Simulation summary

Task: estimate the r2SCAN result for ordered In0.125Ga0.875As [F-43m].
Answer: maximum thickness-shear-mode (TSM) coupling coefficient k² 0.8 %, maximum effective transverse piezoelectric coefficient e31,f 0.23 C/m² and highest piezoelectric harvester figure of merit 0.4 GPa

Q: What does r2SCAN+rVV10 and r2SCAN give for HoAgTe2 [P-42_1m]?
A: The maximum thickness-shear-mode (TSM) coupling coefficient k² is 2.2 %, the maximum effective transverse piezoelectric coefficient e31,f is 0.58 C/m² and the highest piezoelectric harvester figure of merit is 2.3 GPa.